DFT (r2SCAN) gives orthorhombic Ga₄P₃As (#38) (at 1.5 GPa) a static relative permittivity of 11.6.

DFT (PBE) gives wurtzite GaP (+2% (0001) biaxial strain) (remark: doubtful) a static relative permittivity of 13.0. Measurements on unstrained GaP (cubic, F-43m) find a static permittivity of 11.1.

DFT (PBEsol) predicts that Mg2Cl3Br (P-6m2) has a static relative permittivity of 7.8.

DFT (PBE) gives trigonal Al₂ScIn₃N₆ (#157) (ε_[112̄0] = -0.8%, uniaxial) (remark: doubtful) a static relative permittivity of 11.9.

DFT (r2SCAN) gives Cd3ZnS2Se2 (Cmm2) a static relative permittivity of 9.6.

DFT (PBE) gives CuAu-ordered GaInP₂ (#115) (-1% (001) biaxial strain) (remark: doubtful) a static relative permittivity of 14.3.

DFT (r2SCAN) predicts that stannite-type GaZn₂CuS₄ (+2% strain along [001], no Poisson relaxation) has a static relative permittivity of 9.3.

DFT (PBEsol) gives rhombohedral Li₉P₂N (#166) (-1.5% (101̄0) biaxial strain) a static relative permittivity of 12.0.